Simulation summary

formula	symmetry	case	functional	remark	result
NaLaTiO₄ (100) surface	P4/nmm	5.6 Å film	HSE06 hybrid DFT	-	VBM depth below vacuum 5.3 eV
Sb₂SSeTe	-	neutral V_S (site 1 of 2) in a sheet, 20-atom cell, from the pure elements	PET-MAD-S 1.6 (machine-learned potential)	-	defect formation energy 1.5 eV
CdZn₂SSe₂	Cm	-	WC	-	mean atomic volume 24 Å^3/atom
CuGeO₃ (copper germanate)	C2/m	freestanding sheet, 2 layers	HSE06+D3	not the ground state	E_vac − E_CBM 4.7 eV
SrRuGa (101) surface	P4/nmm	11.3 Å film	r2SCAN meta-GGA	-	electron work function 3.8 eV
Al₄Zr₂C₅	R3̄m	Pb_Zr, 1 in 6	PET-OMAD-S (machine-learned potential)	-	substitutional energy 6.9 eV
SrScPt₂Zn	I4̄m2	-	PET-MAD-S 1.6 (machine-learned potential)	-	mean atomic volume 21 Å^3/atom
YSi₃	I4/mmm	W_Y (17-fold site), 1 in 8	optB88-vdW	doubtful: it includes the strain energy of another functional's geometry	substitutional energy 3.9 eV